Task: estimate the PBEsol result for Ba2WO5 in No. 15.
Answer: heat of formation -2.71 eV per atom

Task: estimate the r²SCAN result for NaMgAsO4 in No. 82.
Answer: heat of formation -2.12 eV per atom

Task: estimate the PBEsol result for ScAl2N3 in No. 71.
Answer: heat of formation -1.55 eV per atom

Task: estimate the r²SCAN result for InGaAlSbP4 in Pm.
Answer: heat of formation -0.22 eV per atom